Crystal; Symmetry; System; Functional; Result
InGaPAs; R3m; neutral Ga-on-In antisite, 28-atom cell; GGA-PBE; "avg. 1NN radial relaxation around the defect (+ outward, − inward) -0.137 Å; max. displacement of host atoms 0.144 Å"
W2Mo2Se3Te5; P3m1; neutral Se vacancy (site 2 of 3), 36-atom cell, from the pure elements; rev-vdW-DF2; defect formation energy 3.67 eV
SiGe; Pmma; (100)-oriented surface, 9.9 Å thick hydrogen-passivated film; vdW-DF-cx; CBM depth below vacuum 3.44 eV
InGaAs2; Cm; (010) surface, 10.4 Å film; GGA-PBE; CBM depth below vacuum 3.92 eV
Li₃Ga₂; R-3m; (10-11)-oriented surface, thickness t = 10.9 Å; GGA-PBEsol; electronic density of states near the Fermi level (within about 0.2 eV) 0.267 states/eV per atom
Y3LuAl2O9; P31m; -; r2SCAN meta-GGA; directional harmonic mean hole mass ⟨1/m_h*⟩⁻¹ 1.571 m₀
TaNbAsP; Pc; (010)-oriented surface, thickness t = 9.6 Å; PET-MAD-S 1.6 (machine-learned potential); surface energy γ 1.94 J m⁻²
MoIrCuAl₆; I4mm; (100)-oriented surface, thickness t = 6.0 Å; DFT-LDA; calculated band gap E_g 0.00 eV